{"compound": "NbMo3S7Se", "space_group": "Pm", "method": "LDA", "calculated energy gap [eV]": 0.0}
{"compound": "BiCd₂", "space_group": "P6/mmm, hexagonal", "method": "PET-OMat-S (machine-learned potential)", "cell volume per atom [A^3/atom]": 27}
{"compound": "ordered Al₀.₇₅Ga₀.₂₅As", "space_group": "P3m1, trigonal", "method": "PBEsol", "bulk modulus B [GPa]": 72}
{"compound": "InCsO₂", "space_group": "P6₃/mmc, hexagonal", "system": "at 4 GPa", "method": "HSE06@PBE", "calculated direct gap Eg,dir [eV]": 3.809}